Simulation summary

A free-standing (001) slab, 1.18 nm thick, of NbAs [I4₁md, no. 109] (8 atomic layers thick, inequivalent surfaces, Nb-terminated top covered by an ordered chlorine overlayer at 8.3 atoms nm⁻²) was studied in PBEsol on rescaled r²SCAN geometries (remark: this method missed its lab check on elements' work functions), where its average work function of the top and bottom surfaces equals 5.19 eV.
the H-loss channel forming CdH⁻ in DEA to gaseous CdH₂ was studied in r²SCAN-D4//ωB97X-D3(BJ) (remark: not checked against measurements), where its thermochemical threshold at 0 K equals 2.06 eV.